A Ga atom (bonded to 5 O; 3.39 Å from the defect) at an O vacancy with one H 3.5 Å away (charge -1; as H on metal; the missing O was bonded to 1 In and 2 Ga; the metals nearest to the vacant site are In at 1.5 Å, Ga at 1.7 Å, In at 2.6 Å, Ga at 2.9 Å and Ga at 3.2 Å) in amorphous InGaZnO_x (In/Ga/Zn molar ratio 1/2/1) was studied in r²SCAN (remark: not checked against measurements; a learned potential made the glass; metals trap two of the electrons, and in HSE06 such forms are almost never as stable as charge +1; without the cell's charged background, about 0.2 eV higher per unit of positive charge; with the core hole its sign may differ), where its Ga 1s XPS binding energy shift (initial-state approximation) referenced to the mean of all Ga sites in the defect-free film equals -0.16 eV and its Ga 1s binding energy shift in the initial-state approximation, relative to the same atom without the defect equals -0.15 eV. Within GGA-PBEsol, NaCl-type MgO supercell (16 f.u.) with 2 Sc substituting for Mg and 1 Mg vacancy (lowest arrangement found, stress-free, space group Fmm2, pseudocubic axes a ≤ b ≤ c, single domain at 0 K and fixed strain) (remark: the same calculation in r2SCAN+rVV10 missed its lab check; r2SCAN+rVV10 misses the rise in permittivity seen in real (Be,Mg)O films) is found to have an average static permittivity ⟨ε<sub>s</sub>⟩ of 12.0, a static relative permittivity along the a axis of 11.8, a static permittivity in the b direction of 11.8 and a static permittivity parallel to the c axis of 12.5. Within r2SCAN+rVV10//rev-vdW-DF2, the reaction Si3H8* → SiH3SiH2* + SiH3* on Si-terminated PtSi(011) (axes b < a < c) precovered with 3.8 CH2CHCH2 per nm² (periodic surface cell of 1.58 square nanometres) (remark: the same calculation in rev-vdW-DF2 missed its lab check on clean surfaces' barriers; the layer rearranges into a higher form than its reference, and a lower one may exist; a lower path, on which other bonds change too, may exist; the clean surface was searched harder than the layer) is found to have a TS energy shift, covered minus clean surface, gas-referenced of 1.94 eV. interstitial H near the Ge(001)/Al<sub>2</sub>O<sub>3</sub> interface (0.5 Å into the amorphous Al2O3 from interface 2, the lower (001) face of Ge against Al2O3, bonded to 1 O at charge +1, bonded to 1 O at charge -1) was studied in HSE (remark: one site in one model; one charge is only metastable; the H stays a proton, with its electrons on the stack's own atoms; not converged with the cell's size; this method missed its lab check; includes rebonding), where its vertical trap level E<sub>T</sub> − E<sub>V</sub>(Ge) for charge 0 → -1 equals 0.46 eV, its Franck-Condon relaxation energy in charge state -1 after the vertical transition from 0 equals 1.03 eV and its ΔQ = (Σ m<sub>i</sub> ΔR_i²)^½ between charge states 0 and -1 equals 19.0 amu^½ Å. Within ωB97M-V//ωB97X-D3(BJ), the reactant complex of the gas-phase protolysis Ti(OH)I3 + H2O → Ti(OH)2I2 + HI (singlet) (remark: not checked against measurements; a structure keeps a stray imaginary mode) is found to have an enthalpy at 298 K with respect to the infinitely separated reactants of -40.8 kJ mol⁻¹. Within rev-vdW-DF2, Si/Ti-terminated TiSi(210) with one Ti atom 5.1 Å below the surface replaced by Sn (in the b < c < a setting) is found to have a perpendicular height of tin measured from the outermost atoms of the clean surface of -5.15 Å, a Sn displacement from the ideal lattice site of 0.17 Å, a distance from the tin atom to its nearest silicon neighbor of 2.59 Å, a distance from the tin atom to its nearest titanium neighbor of 3.09 Å, a net Bader charge of Sn of 0.27 e and a maximum host-atom displacement Δr<sub>max</sub> of 0.20 Å. Within GGA-PBEsol, diffusion of the pair of substitutional Cl and a vacancy on Sc sites along the Σ5 (210)[001] symmetric tilt grain boundary in L12 Al3Sc (remark: not checked against measurements) is found to have a segregation energy relative to the same defect in bulk Al<sub>3</sub>Sc (negative = favourable) of -1.57 eV. Within LAK on r2SCAN geometries, a Ga atom (bonded to 4 O at 1.80 to 1.93 Å) in In-Ga-O in the amorphous phase (In:Ga at. ratio 3:1) (pristine structure from quench run 5) (remark: such values missed their lab check; a learned potential made the glass) is found to have a ⁷¹Ga NMR quadrupolar coupling parameter C_Q of 24.2 MHz. the gas-phase TS for protolytic formation of Nb(OH)3F2 from Nb(OH)2F3 and H2O with release of HF (reaction path with spin multiplicity 1) was studied in ωB97X-D3(BJ), where its breaking Nb–F bond length equals 2.37 Å, its Mayer bond order (MBO) of the Nb–F bond being broken equals 0.31, its breaking H–O bond length equals 1.43 Å, its Mayer bond order (MBO) of the H–O bond being broken equals 0.25, its length of the developing niobium–oxygen bond equals 2.03 Å and its forming-bond Nb-O Mayer BO equals 0.75. Within HSE, the Pt<sub>Si</sub>–C<sub>Si</sub> complex in Si-I (ground-state configuration in each charge state) is found to have a minimum eigenvalue of the elastic dipole tensor P(q = -1), electron chemical potential at the VBM (positive for a defect that expands the host) of -25.6 eV, an intermediate principal value of the elastic dipole tensor (positive = expansive) for charge state -1, Fermi level at the VBM of -18.4 eV and a largest principal value of the elastic dipole tensor in charge state -1 with the Fermi level at the VBM (positive for lattice expansion) of -7.4 eV. the gas-phase abstraction MoHCp(CO)3 + NH2 → MoCp(CO)3 + NH3 was studied in ωB97X-D3(BJ), where its ΔS<sub>r</sub>(T = 298 K, P = 1 bar) equals 13.0 J/(mol K) and its ΣZPE(products) − ΣZPE(reactants) equals 18.2 kJ mol⁻¹. the bcc Mo(001)/Mo(001) interface with 45.3 × 10¹⁴ O atoms/cm² between the two sides (bottom-up layer sequence, 0° between close-packed rows) was studied in r²SCAN (remark: an idealized interface; a lower electronic state may exist; a lower structure may exist), where its Bader charge per area on the O (positive = electron loss) equals -50.5 e/nm².